DFT results

We ran LDA on SrAl2B2O7 (R32) and found that its CBM effective mass is 0.54 m₀.
When B2 MnPd is calculated with SevenNet-l3i5 (machine-learned potential) (remark: not the ground state), the heat of formation is -0.22 eV atom⁻¹.